According to DFT (r2SCAN), PdReO4 (P2_1/c, monoclinic) has a mean distance from the Re site to its 6 nearest neighbours of 1.905 Å.
According to DFT (PBEsol), ReAg3F7 (Cm, monoclinic) has a mean distance from the Re site to its 6 nearest neighbours of 1.951 Å.